First-principles data

crystal; space group; functional; result
(312)-oriented tetragonal In₄AlSbAs₄ surface; I4̄; r2SCAN; surface energy 0.6 J/m²
Fe3Se7; C2/c; r2SCAN+rVV10; "density 6.96 g/cm³; energy above competing phases 42 meV/atom; cohesive energy 3.63 eV/atom"
NiGa2O4; Imma; r2SCAN+U; net moment 0.0 μB per atom
trigonal PbTiI₆; P3̄m1; DD-r2SCANH with spin-orbit coupling; excess of the least direct gap over the band gap by DD-r2SCANH 0.03 eV